DFT results

Experiment gives AlF3 (R-3c) a density of 3.197 g/cm³ (293 K) and a cohesive energy of 2067.5 kJ/mol (298 K, standard enthalpy of atomisation).
Q: What does DFT-r2SCAN give for aluminum trifluoride [Fd3̄m]?
A: The density is 2.50 g/cm³, the energy above competing phases is 19 meV/atom and the cohesive energy is 5.40 eV/atom.

Task: estimate the DFT-r2SCAN result for Th₆Pr₄H₆Se₁₅ [P6₃/m].
Answer: volume 22.3 Å³/atom

Task: estimate the r²SCAN+rVV10 result for Ba5Ru2O9(O2) [C2/c].
Answer: net magnetic moment 0.00 μB/atom

Q: What does DFT-r2SCAN give for a (213̄0)-oriented surface of CdMg₂As₂ [P6₃mc]?
A: The surface energy is 0.50 J/m2.